Q: What does rev-vdW-DF2 give for an ordered monolayer of the thiol C11H22S (R-SH → RS* + H*, R = undec-10-enyl, H* on a surface anion) on clean α-Al₂O₃(0001) surface (surface density 3.41 molecules per nm², 2 in each cell) (remark: not checked against measurements)?
A: The reaction energy per molecule (from the uncoated surface and the gas, negative if favourable) is -2.21 eV and the reaction energy per area (from the uncoated surface and the gas, negative if favourable) is -7.5 eV/nm².

Task: estimate the rev-vdW-DF2 result for an ordered monolayer of the thiol C18H38S (R-SH → RS* + ½ H2, R = octadecyl) on adsorbate-free Cu(100) surface (surface density 5.26 molecules per nm², 2 in each cell) (remark: not checked against measurements; without the metal adatoms that real thiolates bind).
Answer: reaction energy per molecule (from the uncoated surface and the gas, negative if favourable) -2.88 eV and reaction energy per area (from the uncoated surface and the gas, negative if favourable) -15.1 eV/nm²

Task: estimate the optB88-vdW on rev-vdW-DF2 geometries result for an ordered monolayer of the alkene C10H20 (Si-H* + R-CH=CH2 → Si-CH2CH2R*, R = octyl) on Si(111) surface whose outermost atoms are each bonded to one terminal H (surface density 3.13 molecules per nm², 2 in each cell) (remark: not checked against measurements).
Answer: reaction energy per molecule (from the uncoated surface and the gas, negative if favourable) -2.17 eV

Q: What does optB88-vdW on rev-vdW-DF2 geometries give for an ordered monolayer of the sulfonic acid C12H26O3S (R-SO3H → RSO3* + H*, R = dodecyl, H* on a surface anion) on bare monoclinic HfO2(-111) (4.58 molecules per nm², 2 per cell) (remark: not checked against measurements)?
A: The reaction energy per molecule (from the uncoated surface and the gas, negative if favourable) is -3.73 eV.

Task: estimate the optB88-vdW on rev-vdW-DF2 geometries result for an ordered monolayer of the phosphonic acid C10H6F17O3P (R-PO(OH)2 → RPO3* + H2, R = 1H,1H,2H,2H-perfluorodecyl) on adsorbate-free W(110) surface (surface density 3.54 molecules per nm², 1 in each cell) (remark: not checked against measurements).
Answer: reaction energy per molecule (from the uncoated surface and the gas, negative if favourable) -4.57 eV

Q: What does r2SCAN+rVV10 on rev-vdW-DF2 geometries give for an ordered monolayer of the phosphonic acid C4H11O3P (R-PO(OH)2 → RPO3H* + H*, R = butyl, H* on a surface anion) on bare anatase TiO2(101) (5.17 molecules per nm², 2 per cell) (remark: not checked against measurements; protons moved, so the layer isn't quite the equation's product)?
A: The reaction energy per molecule (from the uncoated surface and the gas, negative if favourable) is -2.34 eV.

Q: What does rev-vdW-DF2 give for an ordered monolayer of the phosphonic acid C4H11O3P (R-PO(OH)2 → RPO3H* + ½ H2, R = butyl) on adsorbate-free Mo(110) surface (surface density 4.09 molecules per nm², 2 in each cell) (remark: not checked against measurements)?
A: The reaction energy per molecule (from the uncoated surface and the gas, negative if favourable) is -2.98 eV, the reaction energy per area (from the uncoated surface and the gas, negative if favourable) is -12.2 eV/nm² and the work function of the uncoated surface is 4.84 eV.

Q: What does r2SCAN+rVV10 on rev-vdW-DF2 geometries give for an ordered monolayer of the sulfonic acid C18H38O3S (R-SO3H → RSO3* + ½ H2, R = octadecyl) on adsorbate-free Co(0001) surface (surface density 4.76 molecules per nm², 1 in each cell) (remark: not checked against measurements)?
A: The reaction energy per molecule (from the uncoated surface and the gas, negative if favourable) is -2.92 eV and the work function of the uncoated surface is 5.10 eV.

Q: What does BEEF-vdW on rev-vdW-DF2 geometries give for an ordered monolayer of the sulfonic acid C4H10O3S (R-SO3H → RSO3* + H*, R = butyl, H* on a surface anion) on bare Cu₂O(111) surface (surface density 3.23 molecules per nm², 1 in each cell) (remark: not checked against measurements; a non-stoichiometric surface may be more stable; includes a rearrangement of the surface)?
A: The reaction energy per molecule (from the uncoated surface and the gas, negative if favourable) is -2.14 eV.